PBE+SOC gives a sheet of Bi2SSeTe a harmonic mean of the directional hole effective masses of 0.114 mₑ. PBEsol predicts that AlPb2TaO6 (No. 225) (with the lattice vectors of ScPb2TaO6) has a harmonic mean of the directional hole effective masses of 0.490 mₑ.